Computed values

r2SCAN predicts that the (11-21) surface plane of YRhSn [P-62m] (terminated by 2 Rh, with 2 Y beneath) has a work function of 3.8 eV.
r2SCAN predicts that a substitutionally disordered alloy of Mo0.75Cr0.25P4 [C2/c] has a volume of 16 Å³ per atom.
r2SCAN with HSE06 band edges predicts that Mg on Ga's site in SrGa2Ge2O8 [P21/c] (site 4e at 0.43 0.08 0.73) has a transition level above valence band (0/-1) of 2.02 eV and a transition level below conduction band (0/-1) of 3.13 eV.
r2SCAN gives the (110) surface plane of K4B10O15(OH)4 [C2/c] (terminated by half a layer of O, with H, O (out of B2O5), B (out of KB2OH), O (out of 3 O), half a layer of B, 2 O (out of 3 O), KBOH (out of KB2OH), B2O4 (out of B2O5), BH, B, half a layer of O and K2BO3 beneath) an outer atoms move out from slab middle (O) of 0.27 Å.
r2SCAN gives the (100) surface plane of BiSc2IrO8 [Cmmm] (O-terminated, with O beneath) a filled surface states above valence top of 0.14 eV, an empty surface states below conduction bottom of 0.47 eV and a tensile surface stress averaged over directions of -0.6 N/m.
r2SCAN predicts that a substitutionally disordered alloy of Cu2Cd0.25Mn0.75SnS4 [I-42m] has a mixing energy of 0.9 meV/atom, an interaction parameter of 0.040 eV per shared site, a density of 4.48 g/cm³ and a volume above Vegard's law of -0.1 %.
r2SCAN+rVV10 predicts that the (0001) surface plane of ordered SnTe0.5Se0.5 [R3m] (Sn-terminated, with Te beneath and, on the other side, Se-terminated, with Sn beneath) has a mean surface energy of 0.36 J/m² and a mean tensile surface stress averaged over directions of 1.9 N/m.
r2SCAN predicts that a substitutionally disordered alloy of TiO1.875Se0.125 [Pbca] has a mixing energy of 98.3 meV/atom, an interaction parameter of 2.516 eV per shared site, a density of 4.23 g/cm³ and a volume above Vegard's law of 1.7 %.
r2SCAN with HSE06 band edges gives interstitial mercury in ordered Mg0.5Hg0.5O [R-3m] a transition level above valence band (+2/+1) of 1.99 eV, a transition level below conduction band (+2/+1) of 1.22 eV, a transition level above valence band (+1/0) of 2.30 eV, a transition level below conduction band (+1/0) of 0.91 eV, a transition level above valence band (0/-1) of 2.83 eV and a transition level below conduction band (0/-1) of 0.39 eV.
HSE06 gives the (010) surface plane of Rb2ZnI4 [P2_1/m] (I-terminated, with Rb2ZnI2 beneath, from the bulk band edges) an ionization potential of 6.6 eV.
HSE06 gives the (001) surface plane of Sr2TmTaO6 [P2_1/c] (terminated by 2 O, with TmTa beneath, from the bulk band edges) (remark: 4f levels left out) an ionization potential of 6.7 eV.
r2SCAN predicts that La4NiO8 [Cmmm] has a formation energy of -3.0 eV per atom.
r2SCAN+rVV10 gives a neutral missing phosphorus atom in Ba3In2P4 [C2/c] (site 8f at 0.16 0.09 0.57, P-rich) a unrelaxed formation energy of 2.48 eV and a change of net moment of 1 μB.
r2SCAN gives the (110) surface plane of GdMn4Al8 [I4/mmm] (terminated by half a layer of Mn, with 2 Al beneath) a surface energy of 1.8 J/m².
RPA+ on r2SCAN's orbitals predicts that migration of the Bi(Si)–V(Si) pair in 4H-SiC (q=-2, unpaired electrons: 1) (remark: The program warned of lost_moment; this method missed its lab check) has a migration barrier (within the (0 0 1) plane) of 3.41 eV.
r2SCAN+rVV10 predicts that the (10-11) surface plane of Ba2NCl [R-3m] (terminated by half a layer of Cl, with Ba beneath, from the bulk band edges) has an electron affinity of 1.4 eV.
r2SCAN+rVV10 predicts that the (110) surface of Sr3BiN [Pm-3m] (ending in half a plane of Sr over SrBiN, from the bulk band edges) (remark: The ionisation energy lies outside the usual range, so it may be wrong) has an ionization potential of 1.7 eV.
r2SCAN+rVV10 gives PdSiTe4 [C2/m] an exfoliation energy of 26.9 meV/Å², an exfoliation energy of 117 meV/atom, a layer work function of 4.94 eV, a layer thickness between outermost nuclei of 3.12 Å and a layer spacing in the crystal of 5.99 Å.
r2SCAN+rVV10 gives a substitutionally disordered alloy of Sn0.619Mo0.381S2 [P-3m1] a formation energy of -0.5 eV per atom.
r2SCAN with HSE06 band edges predicts that a rhodium antisite on the zinc site in spinel ZnRh2O4 has an emission width at 300 K (hole capture at charge -1) of 0.25 eV.
r2SCAN with HSE06 band edges gives interstitial Pt in Na2PtH6 [Fm-3m] a unpaired electrons (charge +3) of 1, a unpaired electrons (charge +2) of 2, a unpaired electrons (charge +1) of 1, a unpaired electrons (charge 0) of 0.00, a unpaired electrons (charge -1) of 1 and a unpaired electrons (charge -2) of 0.00.
r2SCAN+rVV10 predicts that NiCoS4 [C2/m] has a formation energy of -0.4 eV per atom.
r2SCAN with HSE06 band edges gives interstitial H in Al2O3 [Pbcn] (in the growth that favours it most) a formation energy with Fermi level in mid gap of 2.38 eV.
r2SCAN predicts that Gd3CuO6 [P-1] has a formation energy of -3.0 eV per atom.
r2SCAN with HSE06 band edges gives arsenic-site oxygen in ordered In0.25Al0.75As [P-43m] (in the growth that favours it most) a formation energy with Fermi level in mid gap of 2.93 eV.
r2SCAN with HSE06 band edges predicts that N on O's site in ceria (CeO2) [Fm-3m] has a zero phonon line (electron capture at charge 0) of 2.06 eV, a relaxation energy (electron capture at charge 0) of 0.58 eV, a mean phonon energy (electron capture at charge 0) of 43 meV, a lower bound on the Huang Rhys factor (electron capture at charge 0) of 13.6, a classical barrier to nonradiative capture (electron capture at charge 0) of 0.94 eV and an emission peak if radiative (electron capture at charge 0) of 1.48 eV.
r2SCAN gives the (001) surface of YCoSn [Pnma] (ending in Y over Sn) a work function of 3.0 eV.
r2SCAN+rVV10 predicts that the (100) surface of Bi2AsS2 [C2/m] (ending in S over Bi and As, from the bulk band edges) has an ionization potential of 5.2 eV.
HSE06 predicts that N on O's site in CaSi(BO3)2 [R-3] has a transition level above valence band (+1/0) of 1.28 eV, a transition level below conduction band (+1/0) of 6.57 eV, a transition level above valence band (0/-1) of 3.48 eV and a transition level below conduction band (0/-1) of 4.37 eV.
HSE06 predicts that a defect pair of cadmium-site indium and cadmium-site indium in zinc-blende CdTe [F-43m] has a binding energy (positive if they attract) (In_Cd(+1) + In_Cd(+1) → In_Cd–In_Cd(+2)) of -0.30 eV and a binding energy (positive if they attract) (In_Cd(+1) + In_Cd(+1) + 2 e⁻ → In_Cd–In_Cd(0)) of -0.23 eV.
r2SCAN gives the (010) surface plane of Y2As4O9 [P-1] (YO-terminated, with AsO beneath) a surface energy of 0.7 J/m².
r2SCAN gives Cr2VTe4 [C2/m] a formation energy of -0.5 eV per atom.